{"compound": "WO3(001) (monoclinic phase, bare surface)", "system": "etch step *W + *OH + HCl(g) → *W-Cl + H2O(g) (HCl turning OH into H2O; once the site has reacted with 1 HCl), surface unit cell of 1.08 nm²", "method": "r2SCAN+rVV10", "remark": "not checked against measurements; a better way to the gas may need less; no saddle was found; the barrier from the intact adsorbed state is unknown", "effective barrier including desorption, defined as the largest rise from any state to a later state [eV]": 2.30}
{"compound": "Si(111) with one H on each top Si atom", "system": "etch step (*Si)SiHF2 + H(g) → *Si• + SiH2F2(g) (H• breaking the last Si-Si back bond), surface unit cell of 1.15 nm²", "method": "RPBE//r2SCAN+rVV10", "remark": "r2SCAN+rVV10 missed its lab check on barriers; no saddle was found; semilocal DFT tends to lower or remove radicals' barriers", "effective barrier including desorption, defined as the largest rise from any state to a later state [eV]": 0.00}
{"compound": "β-Si3N4(0001) with 6.0 NH2 and 6.0 NH per nm²", "system": "etch step (*N)2(*NH)Si(OH) + HF(g) + H2O(g) → (*N)2SiF(OH)···*NH2 + H2O(g) (HF adding across the Si-N back bond (to *NH), with H2O as the proton's relay), 1.50 nm² cell", "method": "rev-vdW-DF2//r2SCAN+rVV10", "remark": "r2SCAN+rVV10 missed its lab check on barriers; a better way to the gas may need less; a proton is already shared or passed in the adsorbed state", "overall reaction barrier, taken as the greatest climb from any state to a later one on the energy profile including desorption [eV]": 1.97}
{"compound": "five-coordinate site of α-AlF3(01-12)", "system": "ligand transfer F* + BCl3 → Cl* + BFCl2, which hands Cl to a top Al atom (originally bonded to 5 F; already with 1 Cl in place of as many F), surface unit cell of 1.92 nm²", "method": "r2SCAN+rVV10", "remark": "this method missed its lab check on barriers; a higher saddle may lie on the way; a more strongly bound state lies off this path; no saddle was found; other bonds change too; the ligand ends on another atom", "effective barrier including desorption, defined as the largest rise from any state to a later state [eV]": 0.59}
{"compound": "a-Ta2O5 (4.7 OH/nm²)", "system": "etch step *Ta + *OH + HI(g) → *Ta-I + H2O(g) (HI turning OH into H2O), initial Ta coordination: O at 1.86, O at 1.90, O at 1.93, O at 1.97, O at 2.16, O at 2.17 Å, lateral cell area 1.27 nm²", "method": "RPBE//r2SCAN+rVV10", "remark": "not checked against measurements; a better way to the gas may need less; a higher saddle may lie on the way; one patch of a glass that a learned potential made; the saddle covers only a later part of the step; the surface is metastable, as it has a lower form", "overall reaction barrier, taken as the greatest climb from any state to a later one on the energy profile including desorption [eV]": 0.36}
{"compound": "inward O diffusion step at the RuAl(110) surface terminated by Al and Ru", "system": "O overlayer of areal density 5.3 nm⁻² (4 atoms per cell), most weakly held atom penetrating from its optimal site no more than 2.15 Å beneath the surface to its optimal site 2.15 to 4.3 Å beneath it, remainder left adsorbed", "method": "RPBE on rescaled rev-vdW-DF2 geometries", "remark": "not checked against measurements", "overall barrier height excluding zero-point energy [eV]": 1.61}
{"compound": "F-terminated α-Al2O3(0001) (15.3 F/nm²)", "system": "ligand transfer F* + CH3COCl → Cl* + CH3COF, which hands Cl to a top Al atom (originally bonded to 3 O and 3 F), surface unit cell of 1.37 nm²", "method": "rev-vdW-DF2//r2SCAN+rVV10", "remark": "r2SCAN+rVV10 missed its lab check on barriers; a higher saddle may lie on the way; a surface atom is also pulled from its site; the product has a lower form; the products lie above the transition state; the saddle covers only part of the step", "effective barrier including desorption, defined as the largest rise from any state to a later state [eV]": 2.64}
{"compound": "α-cristobalite SiO2(101) with 4.9 single silanols per nm²", "system": "reaction O-WF5* + N2H4 → O-WF4(NHNH2)* + HF (co-reactant's ligand exchange; following O-H* + WF6 → O-WF5* + HF; the grafted W is bonded to one O of the surface), 1.63 nm² cell", "method": "HSE06-D3(BJ)//r2SCAN+rVV10", "remark": "r2SCAN+rVV10 missed its lab check on barriers; a higher saddle may lie on the way; a lower path may exist; the path ends above the lowest product, and the step's own rise may be far lower", "energetic span of the reaction path, desorption included (largest rise from any state to a later one) [eV]": 1.40}
{"compound": "hydroxylated m-ZrO2(001) (7.5 bridging OH nm⁻²)", "system": "reaction O-Zr(C5H5)(NMe2)2* + H2O → O-Zr(C5H5)(NMe2)(OH)* + HNMe2 (co-reactant's ligand exchange; following O-H* + ZrCp(NMe2)3 → O-Zr(C5H5)(NMe2)2* + HNMe2; the grafted Zr is bonded to two O and one OH of the surface), 1.07 nm² surface cell", "method": "rev-vdW-DF2//r2SCAN+rVV10", "remark": "r2SCAN+rVV10 missed its lab check on barriers; a higher saddle may lie on the way; the barrier may be largely the molecule's release from another site; the path ends above the lowest product, and the step's own rise may be far lower", "overall barrier for reaction and desorption, taken as the largest uphill energy difference from any earlier to any later state [eV]": 0.82}
{"compound": "hydroxylated monoclinic HfO2(-111) with 2.3 terminal and 2.3 bridging OH/nm²", "system": "reaction O-H* + O-Hf(NEt2)3* → (O)2Hf(NEt2)2* + HNEt2 (later ligand exchange; following O-H* + Hf(NEt2)4 → O-Hf(NEt2)3* + HNEt2; the grafted Hf is bonded to two O of the surface), surface cell area 1.31 nm²", "method": "r2SCAN+rVV10", "remark": "this method missed its lab check on barriers; a higher saddle may lie on the way; the path ends above the lowest product, and the step's own rise may be far lower", "energetic span of the reaction path, desorption included (largest rise from any state to a later one) [eV]": 1.22}
{"compound": "InF3 (01-12)", "system": "ligand transfer F* + CCl4 → Cl* + CFCl3, which hands Cl to a top In atom (originally bonded to 6 F), surface unit cell of 1.17 nm²", "method": "HSE06-D3(BJ)//r2SCAN+rVV10", "remark": "r2SCAN+rVV10 missed its lab check on barriers; includes a rearrangement after desorption; the saddle may be that of another motion", "effective barrier including desorption, defined as the largest rise from any state to a later state [eV]": 1.22}
{"compound": "hydroxylated rutile-SnO2(110) carrying 4.7 terminal OH nm⁻² and 4.7 bridging OH nm⁻²", "system": "reaction O-H* + Sn(tBu)(NMe2)3 → O-Sn(tBu)(NMe2)2* + HNMe2 (first ligand exchange), surface cell area 1.29 nm²", "method": "RPBE//r2SCAN+rVV10", "remark": "r2SCAN+rVV10 missed its lab check on barriers; no saddle was found; sensitive to the slab's thickness; the barrier from the intact adsorbed state is unknown", "energetic span of the reaction path, desorption included (largest rise from any state to a later one) [eV]": 0.40}
{"compound": "subsurface B migration toward the (110) surface of Rh", "system": "B areal density 1.6 nm⁻², from the energetically preferred site 2.15–4.3 Å below the surface to that in the top 2.15 Å", "method": "BEEF-vdW on rescaled rev-vdW-DF2 geometries", "remark": "not checked against measurements", "overall barrier height excluding zero-point energy [eV]": 1.77}
{"compound": "hydroxylated (0001) surface of hexagonal La2O3 with 10.0 OH groups per nm²", "system": "reaction O-H* + Si2Cl6 → O-Si(SiCl3)Cl2* + HCl (first ligand exchange; SiCl3 = trichlorosilyl), surface cell area 1.20 nm²", "method": "r2SCAN+rVV10", "remark": "this method missed its lab check on barriers; a higher saddle may lie on the way; a lower path may exist; the path ends above the lowest product, and the step's own rise may be far lower; the products lie above the transition state; the saddle covers only part of the step; the saddle may be that of another motion", "energetic span of the reaction path, desorption included (largest rise from any state to a later one) [eV]": 1.81}
{"compound": "Ge(100)-(2×1) passivated with one Cl per dimer atom (two per dimer)", "system": "etch step (*Ge)GeCl3 + F(g) → *Ge• + GeCl3F(g) (F• breaking the last Ge-Ge back bond; once the site has reacted with 2 Cl2), surface unit cell of 1.28 nm²", "method": "rev-vdW-DF2//r2SCAN+rVV10", "remark": "r2SCAN+rVV10 missed its lab check on barriers; includes the strain of a crowded layer; no saddle was found; semilocal DFT tends to lower or remove radicals' barriers", "effective barrier including desorption, defined as the largest rise from any state to a later state [eV]": 0.30}
{"compound": "ZnF2(110)", "system": "ligand transfer F* + AlCl(CH3)2 → CH3* + AlFCl(CH3), which hands CH3 to a top Zn atom (originally bonded to 5 F), 1.65 nm² cell", "method": "HSE06-D3(BJ)//r2SCAN+rVV10", "remark": "r2SCAN+rVV10 missed its lab check on barriers; a higher saddle may lie on the way; a more strongly bound state lies off this path", "effective barrier including desorption, defined as the largest rise from any state to a later state [eV]": 2.31}
{"compound": "outward diffusion of B at the ferromagnetic Ni(100) surface", "system": "1.8 B atoms/nm², from its most stable site 2.15 to 4.3 Å deep to that up to 2.15 Å deep", "method": "BEEF-vdW on rescaled rev-vdW-DF2 geometries", "remark": "not checked against measurements; a whole plane shifted sideways, so it may depend on the slab's size; the saddle leads to a state with a displaced host atom", "overall barrier height excluding zero-point energy [eV]": 0.86}
{"compound": "Ta(110) with 3.3 Br per nm² on its terrace", "system": "etch step *TaBr + *Br → TaBr2(g) (the Ta is an adatom, and takes Br from the terrace), 1.23 nm² cell", "method": "RPBE//r2SCAN+rVV10", "remark": "not checked against measurements; its electronic state is in doubt; the open-shell product is less sure; the saddle may be that of another motion", "effective barrier including desorption, defined as the largest rise from any state to a later state [eV]": 4.08}
{"compound": "N diffusion into the W(110) surface", "system": "N coverage 10.5 nm⁻² (6 per cell), least strongly bound atom, lowest-energy adsorption site → lowest-energy subsurface site (depth ≤ 2.15 Å), others stay on the surface", "method": "r2SCAN+rVV10 on rescaled rev-vdW-DF2 geometries", "remark": "not checked against measurements; the saddle leads to a state with another adatom moved", "overall barrier height excluding zero-point energy [eV]": 1.95}
{"compound": "AlN(0001) (top-layer Al sites: 75% Al-OH, 25% Al-H2O)", "system": "etch step *Al + *OH + HCl(g) → *Al-Cl + H2O(g) (HCl turning OH into H2O), 1.00 nm² supercell", "method": "HSE06-D3(BJ)//r2SCAN+rVV10", "remark": "not checked against measurements; a higher saddle may lie on the way; includes a rearrangement after desorption; other bonds change too; the polar slab has an unscreened field; the saddle covers only a later part of the step; the saddle may be that of another motion; the surface is metastable, as it has a lower form", "overall reaction barrier, taken as the greatest climb from any state to a later one on the energy profile including desorption [eV]": 0.51}
{"compound": "outward diffusion of Cl at the Si/Ti-terminated Ti5Si3(0001) surface", "system": "2.1 Cl atoms/nm², from its most stable site up to 2.15 Å deep to that on the surface", "method": "rev-vdW-DF2", "remark": "not checked against measurements; run without spin, though it may be magnetic", "overall barrier height excluding zero-point energy [eV]": 1.84, "ΔE_ZPE (transition state minus initial state) [eV]": -0.01, "attempt frequency at 300 °C [s⁻¹]": 4.7e+12}
{"compound": "inward B diffusion step at the RhAl(110) surface terminated by Al and Rh", "system": "from the most stable adsorbed state of B to its most stable absorbed state at depth ≤ 2.15 Å, at 1.3 atoms/nm²", "method": "RPBE on rescaled rev-vdW-DF2 geometries", "remark": "not checked against measurements; run without spin, though it may be magnetic", "overall barrier height excluding zero-point energy [eV]": 0.87}
{"compound": "fluorinated β-Ga2O3(010), θ(F) = 11.6 nm⁻²", "system": "ligand transfer F* + SiHCl(CH3)2 → H* + SiFCl(CH3)2, which hands H to a top Ga atom (originally bonded to 3 F and 2 O), surface unit cell of 1.37 nm²", "method": "r2SCAN+rVV10", "remark": "this method missed its lab check on barriers; a more strongly bound state lies off this path; the surface is metastable, as it has a lower form", "effective barrier including desorption, defined as the largest rise from any state to a later state [eV]": 0.99}
{"compound": "inward diffusion of P at the Si-terminated CoSi2(111) surface", "system": "2.0 P atoms/nm², from its most stable site on the surface to that up to 2.58 Å deep", "method": "RPBE on rescaled rev-vdW-DF2 geometries", "remark": "not checked against measurements; the thin clean slab is slightly more stable with its upper planes slid; the saddle leads to a state with a displaced host atom", "overall barrier height excluding zero-point energy [eV]": 3.15}
{"compound": "N diffusion into the Ru(10-11) surface", "system": "N overlayer of areal density 10.6 nm⁻² (7 atoms per cell), most weakly held atom penetrating from its optimal site no more than 2.15 Å beneath the surface to its optimal site 2.15 to 4.3 Å beneath it, remainder left adsorbed", "method": "r2SCAN+rVV10 on rescaled rev-vdW-DF2 geometries", "remark": "not checked against measurements", "overall barrier height excluding zero-point energy [eV]": 1.45}